{"compound": "cubic SrCaRuH6", "space_group": "F-43m", "method": "PBEsol", "remark": "doubtful", "reciprocal of the direction-averaged inverse hole effective mass [m₀]": 8.634}
{"compound": "monoclinic scandium disilicate", "space_group": "P21/c", "method": "PBEsol", "calculated energy band gap [eV]": 4.66}
{"compound": "Zr3IrNi2Zn3", "space_group": "P-62m", "system": "Co substituting for Ni, 1 in 6", "method": "PBEsol", "substitution energy E_sub [eV]": 0.22}
{"compound": "tetragonal V2MoO6", "space_group": "P42/mnm", "method": "r²SCAN", "average volume per atom [Å3/atom]": 10.0}
{"compound": "orthorhombic TiW2NbO8", "space_group": "Pmmm", "system": "neutral W monovacancy (VW) (site 1 of 2), 36 atoms per supercell", "method": "PBEsol", "remark": "doubtful: the cell isn't fully relaxed", "electronic DOS in a window of about ±0.4 eV centered on the Fermi energy [states/eV per atom]": 0.382}
{"compound": "tetragonal Ir4Zn5(1 1 0)", "space_group": "I4/mmm", "system": "16.9 Å thick layer", "method": "PBEsol", "surface energy per unit area [J m-2]": 2.53}
{"compound": "cubic Y4Sn3", "space_group": "I-43d", "system": "neutral Sn-on-Y antisite defect (SnY), in the yttrium-rich limit, using a cell of 28 atoms", "method": "PBEsol", "E_form [eV]": 3.71}
{"compound": "cubic Sr2TaRuO6", "space_group": "Fm-3m", "system": "Ta-site Nb (NbTa), 1-in-4 replacement", "method": "r²SCAN", "a [angstrom]": 7.975, "average distance from the impurity site to the 6 nearest atoms [angstrom]": 1.978, "volumetric strain based on volume per atom [%]": -0.099}